Computed values

crystal	functional	remark	lattice constant a [Å]	lab value
rock-salt MnO	PBE+D3	D3 may have made this false	4.456	a = 4.444 Å (rock salt)